We ran r2SCAN+rVV10 on SiCl4 adsorbed on OH-terminated amorphous SiO₂ (4.1 OH nm⁻²) (slab cell with a surface area of 1.45 nm²) (remark: one patch of a glass that a learned potential made; the reference surface relaxed to a lower form; the slab has a lower form) and found that its d(Cl_ads–H_surf), shortest is 2.30 angstrom and its net QTAIM (Bader) charge of the adsorbed species is 0.03 e. When MoCl5 adsorbed on a full inhibitor layer of HCOOH (bound by HCOOH + NH2* → CHO2* + NH3; 4.3 per nm²), less one molecule per cell, on amorphous Si3N4 with 4.3 NH2 and 4.3 NH per nm² (1.16 nm² cell) is calculated with r2SCAN+rVV10 (remark: one patch of a glass that a learned potential made; the slab has a lower form), the d(Cl_ads–H_surf), shortest is 2.50 angstrom, the closest approach of the molecule's Mo to any inhibitor O atom is 2.18 angstrom, the height of the precursor Mo atom above the topmost heavy atom of the undisturbed layer is 1.2 angstrom and the net QTAIM (Bader) charge of the adsorbed species is -0.11 e. When MoCl5 adsorbed on a full inhibitor layer of methanesulfonic acid (bound by MeSO3H + OH* → CH3SO3* + H2O; 3.6 per nm²) on OH-terminated amorphous Al₂O₃ (7.2 OH nm⁻²) (slab cell with a surface area of 1.11 nm²) is calculated with r2SCAN+rVV10 (remark: one patch of a glass that a learned potential made; the slab has a lower form), the d(Cl_ads–H_surf), shortest is 2.12 angstrom, the closest approach of the molecule's Mo to any inhibitor O atom is 2.11 angstrom, the height of the precursor Mo atom above the topmost heavy atom of the undisturbed layer is 0.6 angstrom and the net QTAIM (Bader) charge of the adsorbed species is -0.11 e. We ran r2SCAN+rVV10 on HfCl4 adsorbed on a full inhibitor layer of acetylacetone (enol) (bound by Hacac + OH* → C5H7O2* + H2O; 3.1 per nm²), less one molecule per cell, on OH-terminated amorphous Ta₂O₅ (4.7 OH nm⁻²) (slab cell with a surface area of 1.27 nm²) (remark: one patch of a glass that a learned potential made; the slab has a lower form) and found that its d(Cl_ads–H_surf), shortest is 2.04 angstrom, its d(Hf_ads–O_surf), shortest is 2.24 angstrom, its closest approach of the molecule's Hf to any inhibitor O atom is 2.06 angstrom, its height of the precursor Hf atom above the topmost heavy atom of the undisturbed layer is -1.8 angstrom and its net QTAIM (Bader) charge of the adsorbed species is -0.15 e.